First-principles data

1. vacancy-ordered double perovskite Cs₂TeCl₆ (Fm-3m, #225), biaxial ε∥ = +2%, (001) plane: DFT (r2SCAN) lowest zone-center optical phonon frequency (negative if imaginary) 37.94 cm-1, ε∞ (isotropic average) 3.061, directionally averaged long-wavelength refractive index 1.749, birefringence Δn (ne − no) -0.001
2. ordered In₀.₂Ga₀.₈As (R3m, #160), under uniaxial strain of +0.8% in the [1-100] direction: PET-OMat-S (machine-learned potential) E(ε) − E(0) 0.443 meV per atom, σ (uniaxial, tension positive) 0.699 GPa
3. ordered Hf₀.₂₅Ti₀.₇₅Si (Pm, #6): DFT (r2SCAN) mean density of states in a window of roughly ±0.2 eV centred on EF 0.270 states/eV per atom
4. Mn₅Cr₆VO₁₆ (P1, #1): PBE+U ΔEf -2.27 eV per atom
5. Ni₃Ag₂Cu₃Al₄ (P3m1, #156): vdW-DF-C09 calculated VBM–CBM gap 0.00 eV
6. Pb₂HfSnO₆ (Fm-3m, #225): DFT-PBEsol V/N 13.7 Å³/atom
7. HoCr₂Fe₄As₆ (Cmcm, #63): DFT-PBE unit-cell edge length a 8.058 Å, b-axis lattice constant 18.12 Å, length of lattice vector c 5.276 Å
8. D022 TiAl3 (I4/mmm): DFT-PBE mean density of states in a window of roughly ±0.2 eV centred on EF 0.431 states/eV per atom, Fermi velocity averaged over the Fermi surface 4.650 10⁵ m/s
9. Pb₂HfZrO₆ (P4/mmm, #123): DFT (r2SCAN) (remark: doubtful) electron band mass 0.29 mₑ
10. TaSSe (R3m, #160): r2SCAN+D3(BJ) ΔEf -1.09 eV per atom
11. SrPtSb (P-6m2, #187): DFT-PBEsol (remark: without LO-TO splitting) highest optical phonon frequency at Γ 192 cm-1
12. GaAlB₂N₄ (Cm, #8), biaxial ε∥ = +2.4%, (001) plane: PBE+D3 direction-averaged hole mass mh (harmonic mean) 0.658 mₑ